Calculated properties

orthorhombic SrYAuSi3 [Fmmm] was studied in DFT-r2SCAN, where its N(EF) equals 0.41 per eV per atom.
K2PaWO6 [Fm-3m] was studied in DFT-r2SCAN, where its magnitude of the Pa spin magnetic moment with spin-orbit coupling equals 0.14 Bohr magnetons, its magnitude of the W spin magnetic moment with spin-orbit coupling equals 0.34 Bohr magnetons and its total spin magnetic moment with spin-orbit coupling equals 0.92 μB per formula unit.